Q: What does PW6B95-D3(BJ)//ωB97X-D3(BJ) give for Mo(CH$_{2}$CHCH$_{2}$)$_{4}$ + N$_{2}$H$_{4}$ → Mo(CH$_{2}$CHCH$_{2}$)$_{3}$(NH$_{2}$NH) + CH$_{3}$CHCH$_{2}$ (gas-phase protonolysis) (remark: the same calculation in ωB97M-V missed its lab check on transition metals' reaction enthalpies)?
A: The H(products) − H(reactants) at 298 K is -43.0 kJ/mol.

Q: What does PW6B95-D3(BJ)//ωB97X-D3(BJ) give for the gas-phase oxidative addition Ru(acac)2(CO) + CH3OH → RuH(CH3O)(acac)2(CO) (acac: acetylacetonate) (remark: the same calculation in ωB97M-V missed its lab check on transition metals' reaction enthalpies; a species has a lower, rearranged form)?
A: The H(products) − H(reactants) at 298 K is 102.9 kJ/mol.

Q: What does ωB97M-V//ωB97X-D3(BJ) give for the protolytic cleavage of a ligand from NbBr5 by (CH3)2NNH2 yielding Nb(CH3N(CH3)NH)Br4 and HBr in the gas phase (remark: this method missed its lab check on transition metals' reaction enthalpies)?
A: The H(products) − H(reactants) at 298 K is -49.8 kJ/mol, the Δ$_{r}$G(100 °C, 1 bar) is -40.4 kJ/mol, the Δ$_{r}$G(200 °C, 1 bar) is -38.1 kJ/mol, the Δ$_{r}$G(300 °C, 1 bar) is -36.0 kJ/mol and the Δ$_{r}$G(400 °C, 1 bar) is -34.0 kJ/mol.

Task: estimate the ωB97M-V//ωB97X-D3(BJ) result for the gas-phase abstraction Mo((CH3)3CN)2Cl2 + SiCl3 → Mo((CH3)3CN)2Cl + SiCl4 (remark: this method missed its lab check on transition metals' reaction enthalpies).
Answer: H(products) − H(reactants) at 298 K -63.6 kJ/mol, Δ$_{r}$G(100 °C, 1 bar) -61.7 kJ/mol, Δ$_{r}$G(200 °C, 1 bar) -61.4 kJ/mol, Δ$_{r}$G(300 °C, 1 bar) -61.2 kJ/mol and Δ$_{r}$G(400 °C, 1 bar) -60.9 kJ/mol

Task: estimate the r2SCAN-D4//ωB97X-D3(BJ) result for the gas-phase reaction Ru(acac)2(CO) + cyclo[NHSiH2NHSiH2] → RuH(cyclo[NSiH2NHSiH2])(acac)2(CO) (second reactant: a molecular model of a silazane ring of two Si; surface modeled: silicon nitride; acac: acetylacetonate) (remark: not checked against measurements; the pair has a much lower bound form, so the molecule may stay on the site instead; the product's new H bridges the metal and a ligand's carbon; a structure keeps a stray imaginary mode; a species has a lower, rearranged form; the path may end in a higher isomer of the product).
Answer: H(products) − H(reactants) at 298 K 49.7 kJ/mol

Task: estimate the PBE0-D3(BJ)//ωB97X-D3(BJ) result for Ta(NH$_{2}$)$_{2}$Br$_{3}$ + NH$_{3}$ → Ta(NH$_{2}$)$_{3}$Br$_{2}$ + HBr (gas-phase protonolysis) (remark: the same calculation in ωB97M-V missed its lab check on transition metals' reaction enthalpies).
Answer: H(products) − H(reactants) at 298 K 54.5 kJ/mol

Task: estimate the r2SCAN-D4//ωB97X-D3(BJ) result for Ga(CH$_{3}$)$_{2}$(NH$_{2}$) + NH$_{3}$ → Ga(CH$_{3}$)(NH$_{2}$)$_{2}$ + CH$_{4}$ (gas-phase protonolysis).
Answer: H(products) − H(reactants) at 298 K -52.2 kJ/mol

Q: What does PBE0-D3(BJ)//ωB97X-D3(BJ) give for MoBr$_{4}$ + HCl → MoBr$_{3}$Cl + HBr (gas-phase protonolysis) (remark: the same calculation in ωB97M-V missed its lab check on transition metals' reaction enthalpies)?
A: The H(products) − H(reactants) at 298 K is 8.3 kJ/mol.

Task: estimate the PBE0-D3(BJ)//ωB97X-D3(BJ) result for gas-phase ligand exchange between Ta(CH$_{3}$)$_{3}$Cl$_{2}$ and GeH$_{4}$ to form TaH(CH$_{3}$)$_{2}$Cl$_{2}$ and GeH$_{3}$CH$_{3}$ (remark: not checked against measurements).
Answer: H(products) − H(reactants) at 298 K 9.0 kJ/mol

Q: What does ωB97M-V//ωB97X-D3(BJ) give for gas-phase ligand exchange between SiH$_{2}$Br$_{2}$ and BH$_{3}$ to form SiH$_{3}$Br and BH$_{2}$Br (remark: not checked against measurements)?
A: The H(products) − H(reactants) at 298 K is -0.9 kJ/mol, the Δ$_{r}$G(100 °C, 1 bar) is -4.9 kJ/mol, the Δ$_{r}$G(200 °C, 1 bar) is -5.9 kJ/mol, the Δ$_{r}$G(300 °C, 1 bar) is -6.9 kJ/mol and the Δ$_{r}$G(400 °C, 1 bar) is -7.9 kJ/mol.

Task: estimate the CCSD(T)//ωB97X-D3(BJ) result for the gas-phase protolysis In(NH2)F2 + NH3 → In(NH2)2F + HF.
Answer: H(products) − H(reactants) at 298 K 35.4 kJ/mol

Q: What does PBE0-D3(BJ)//ωB97X-D3(BJ) give for the gas-phase protolysis Ru(CH2CHCH2)2(cod) + N2H4 → Ru(CH2CHCH2)(NH2NH)(cod) + CH3CHCH2 (cod: 1,5-cyclooctadiene) (remark: the same calculation in ωB97M-V missed its lab check on transition metals' reaction enthalpies)?
A: The H(products) − H(reactants) at 298 K is 14.0 kJ/mol.

Q: What does PBE0-D3(BJ)//ωB97X-D3(BJ) give for gas-phase ligand exchange between TaH$_{3}$Cl$_{2}$ and AlH$_{3}$ to form TaH$_{4}$Cl and AlH$_{2}$Cl (remark: not checked against measurements)?
A: The H(products) − H(reactants) at 298 K is 47.4 kJ/mol.

Q: What does r2SCAN-D4//ωB97X-D3(BJ) give for the homogeneous gas reaction B(CH$_{3}$)$_{3}$ + F → B(CH$_{2}$)(CH$_{3}$)$_{2}$ + HF (abstraction by F)?
A: The H(products) − H(reactants) at 298 K is -169.2 kJ/mol.

Q: What does PW6B95-D3(BJ)//ωB97X-D3(BJ) give for the gas-phase ligand exchange Ga(CH3)3 + Si(CH3)3(N(CH3)2) → Ga(N(CH3)2)(CH3)2 + Si(CH3)4 (remark: not checked against measurements)?
A: The H(products) − H(reactants) at 298 K is -11.8 kJ/mol.

Q: What does PW6B95-D3(BJ)//ωB97X-D3(BJ) give for gas-phase ligand exchange between Sc(C$_{2}$H$_{5}$)$_{2}$Cl and Zn(C$_{2}$H$_{5}$)$_{2}$ to form Sc(C$_{2}$H$_{5}$)$_{3}$ and Zn(C$_{2}$H$_{5}$)Cl (remark: not checked against measurements)?
A: The H(products) − H(reactants) at 298 K is 75.9 kJ/mol.

Q: What does ωB97M-V//ωB97X-D3(BJ) give for the formation of BBr$_{2}$GeH$_{2}$Br from BBr$_{3}$ and GeH$_{2}$ via gas-phase insertion?
A: The H(products) − H(reactants) at 298 K is -162.3 kJ/mol, the Δ$_{r}$G(100 °C, 1 bar) is -107.8 kJ/mol, the Δ$_{r}$G(200 °C, 1 bar) is -92.4 kJ/mol, the Δ$_{r}$G(300 °C, 1 bar) is -77.1 kJ/mol and the Δ$_{r}$G(400 °C, 1 bar) is -61.8 kJ/mol.

Task: estimate the PBE0-D3(BJ)//ωB97X-D3(BJ) result for the gas-phase reaction Hf(N(CH3)2)3Cp + cyclo[NHSiH2NHSiH2] → Hf(NHSiH2NHSiH2N(CH3)2)(N(CH3)2)2Cp (second reactant: a molecular model of a silazane ring of two Si; surface modeled: silicon nitride) (remark: not checked against measurements; a structure keeps a stray imaginary mode).
Answer: H(products) − H(reactants) at 298 K -124.7 kJ/mol

Task: estimate the PBE0-D3(BJ)//ωB97X-D3(BJ) result for the gas-phase abstraction MoH2(EtCp)2 + OH → MoH2(cyclo[C(CHCH3)CHCHCHCH])(EtCp) + H2O (remark: the same calculation in ωB97M-V missed its lab check on transition metals' reaction enthalpies).
Answer: H(products) − H(reactants) at 298 K -122.3 kJ/mol

Task: estimate the PW6B95-D3(BJ)//ωB97X-D3(BJ) result for the gas-phase protolysis WH2Cp2 + (CH3)2NNH2 → WH(CH3N(CH3)NH)Cp2 + H2 (remark: the same calculation in ωB97M-V missed its lab check on transition metals' reaction enthalpies).
Answer: H(products) − H(reactants) at 298 K 38.0 kJ/mol

Task: estimate the r2SCAN-D4//ωB97X-D3(BJ) result for Ti(CH$_{3}$O)$_{2}$Cl$_{2}$ + CH$_{3}$OH → Ti(CH$_{3}$O)$_{3}$Cl + HCl (gas-phase protonolysis) (remark: the same calculation in ωB97M-V missed its lab check on transition metals' reaction enthalpies).
Answer: H(products) − H(reactants) at 298 K 14.6 kJ/mol

Task: estimate the PW6B95-D3(BJ)//ωB97X-D3(BJ) result for the gas-phase reaction Ru(dmbd)(CO)2 + C6H5OH → RuH(OC6H5)(dmbd)(CO)2 (second reactant: a molecular model of a phenolic hydroxyl; surface modeled: an oxidised carbon mask, or a resist; dmbd: 2,3-dimethylbutadiene) (remark: not checked against measurements).
Answer: H(products) − H(reactants) at 298 K -25.2 kJ/mol

Task: estimate the ωB97M-V//ωB97X-D3(BJ) result for gas-phase ligand exchange between ZrF$_{4}$ and SiH$_{2}$Cl$_{2}$ to form ZrHF$_{3}$ and SiHCl$_{2}$F (remark: not checked against measurements).
Answer: H(products) − H(reactants) at 298 K 72.7 kJ/mol, Δ$_{r}$G(100 °C, 1 bar) 67.1 kJ/mol, Δ$_{r}$G(200 °C, 1 bar) 65.5 kJ/mol, Δ$_{r}$G(300 °C, 1 bar) 63.9 kJ/mol and Δ$_{r}$G(400 °C, 1 bar) 62.3 kJ/mol

Q: What does r2SCAN-D4//ωB97X-D3(BJ) give for the oxidative addition reaction Pt(CH$_{3}$)$_{2}$ + HBr → PtH(CH$_{3}$)$_{2}$Br in the gas phase (remark: the same calculation in ωB97M-V missed its lab check on transition metals' reaction enthalpies; the path may end in a higher isomer of the product)?
A: The H(products) − H(reactants) at 298 K is -128.3 kJ/mol.

Q: What does PBE0-D3(BJ)//ωB97X-D3(BJ) give for the formation of Co(SiClF$_{2}$)Cl from CoCl$_{2}$ and SiF$_{2}$ via gas-phase insertion (remark: the same calculation in ωB97M-V missed its lab check on transition metals' reaction enthalpies; a ground state's spin is unsure)?
A: The H(products) − H(reactants) at 298 K is -106.0 kJ/mol.

Q: What does PBE0-D3(BJ)//ωB97X-D3(BJ) give for the gas-phase abstraction Sc(Me-amd)3 + H → Sc(CH3NC(CH3)NCH2)(Me-amd)2 + H2 (Me-amd: N,N'-dimethylacetamidinate) (remark: the same calculation in ωB97M-V missed its lab check on transition metals' reaction enthalpies)?
A: The H(products) − H(reactants) at 298 K is -74.7 kJ/mol.

Task: estimate the PBE0-D3(BJ)//ωB97X-D3(BJ) result for the gas-phase protolysis Pt(acac)2 + (CH3)3CNH2 → Pt((CH3)3CNH)(acac) + Hacac (Hacac: acetylacetone (enol), acac: acetylacetonate) (remark: the same calculation in ωB97M-V missed its lab check on transition metals' reaction enthalpies).
Answer: H(products) − H(reactants) at 298 K 138.2 kJ/mol

Task: estimate the ωB97M-V//ωB97X-D3(BJ) result for the gas-phase protolysis Pt(CH3O)(CH3)(CO)2 + CH3OH → Pt(CH3O)2(CO)2 + CH4 (remark: this method missed its lab check on transition metals' reaction enthalpies).
Answer: H(products) − H(reactants) at 298 K 6.0 kJ/mol, Δ$_{r}$G(100 °C, 1 bar) 17.8 kJ/mol, Δ$_{r}$G(200 °C, 1 bar) 21.1 kJ/mol, Δ$_{r}$G(300 °C, 1 bar) 24.6 kJ/mol and Δ$_{r}$G(400 °C, 1 bar) 28.1 kJ/mol

Task: estimate the PBE0-D3(BJ)//ωB97X-D3(BJ) result for the reaction CrO$_{2}$Cl$_{2}$(g) + Si$_{2}$Cl$_{6}$(g) → CrO$_{2}$(SiCl$_{3}$)Cl(g) + SiCl$_{4}$(g) (remark: not checked against measurements; a species has a lower, rearranged form).
Answer: H(products) − H(reactants) at 298 K -34.1 kJ/mol

Q: What does PW6B95-D3(BJ)//ωB97X-D3(BJ) give for SiH$_{2}$Cl$_{2}$ + H$_{2}$ → SiH$_{3}$Cl + HCl (gas-phase protonolysis)?
A: The H(products) − H(reactants) at 298 K is 83.7 kJ/mol.

Q: What does PW6B95-D3(BJ)//ωB97X-D3(BJ) give for the gas-phase reaction Ru(acac)2(CO) + C6H5OH → RuH(OC6H5)(acac)2(CO) (second reactant: a molecular model of a phenolic hydroxyl; surface modeled: an oxidised carbon mask, or a resist; acac: acetylacetonate) (remark: not checked against measurements; a species has a lower, rearranged form; the path may end in a higher isomer of the product; a species is a high-lying triplet, not what would really form)?
A: The H(products) − H(reactants) at 298 K is 187.9 kJ/mol.

Task: estimate the CCSD(T)//ωB97X-D3(BJ) result for the gas-phase silylation IrCl(CO)3 + Si2Cl6 → Ir(SiCl3)(CO)3 + SiCl4 (remark: not checked against measurements).
Answer: H(products) − H(reactants) at 298 K -75.1 kJ/mol